Q: What does hybrid DFT (HSE06) give for Al3BN4 in P-43m?
A: The lowest Γ-point phonon frequency excluding acoustic modes (imaginary reported as negative) is 348.5 cm-1.

Q: What does DFT (r2SCAN) give for CsN2Ta in Fd-3m (cell parameters taken from CsVN2)?
A: The lowest Γ-point phonon frequency excluding acoustic modes (imaginary reported as negative) is -332.9 cm-1.

Q: What does DFT (PBEsol) give for Ca2Cl3O2 in C2/m (-3% strain along [100], no Poisson relaxation)?
A: The lowest Γ-point phonon frequency excluding acoustic modes (imaginary reported as negative) is 89.71 cm-1.

Task: estimate the DFT (PBEsol) result for Pb3Sn2SeTe4 in I4mm (at 1.5 GPa).
Answer: lowest Γ-point phonon frequency excluding acoustic modes (imaginary reported as negative) 13.33 cm-1

Task: estimate the DFT (r2SCAN) result for AgLi2PS4 in I-42m.
Answer: lowest Γ-point phonon frequency excluding acoustic modes (imaginary reported as negative) 52.36 cm-1

Task: estimate the PET-MAD-S 1.6 (machine-learned potential) result for L12 Rh3Ti (+3% strain along [111], no Poisson relaxation).
Answer: lowest Γ-point phonon frequency excluding acoustic modes (imaginary reported as negative) 144.0 cm-1

Task: estimate the DFT (PBEsol) result for BeCl4Cu2 in I-42m (under 16 GPa pressure).
Answer: lowest Γ-point phonon frequency excluding acoustic modes (imaginary reported as negative) 46.48 cm-1, average high-frequency dielectric constant 4.695, long-wavelength refractive index n∞ averaged over polarisation directions 2.167 and refractive index difference ne − no 0.080

Q: What does DFT (r2SCAN) give for Nb4Pd in Fmmm?
A: The lowest Γ-point phonon frequency excluding acoustic modes (imaginary reported as negative) is 52.80 cm-1.

Task: estimate the GFN1-xTB (tight binding) result for ordered InAs0.8Sb0.2 in I-4m2.
Answer: lowest Γ-point phonon frequency excluding acoustic modes (imaginary reported as negative) -27.44 cm-1

Q: What does DFT (PBEsol) give for C5NbTiW3 in P3m1?
A: The lowest Γ-point phonon frequency excluding acoustic modes (imaginary reported as negative) is 75.26 cm-1.

Q: What does DFT (PBEsol) give for chalcopyrite CuGaTe2 in I-42d (+1.5% uniaxial strain along [001], other dimensions held)?
A: The lowest Γ-point phonon frequency excluding acoustic modes (imaginary reported as negative) is 57.32 cm-1.

Task: estimate the DFT (PBEsol) result for GaIn3As4 in P-3m1 (+4.5% shear strain between [1-100] and [0001]).
Answer: lowest Γ-point phonon frequency excluding acoustic modes (imaginary reported as negative) 39.34 cm-1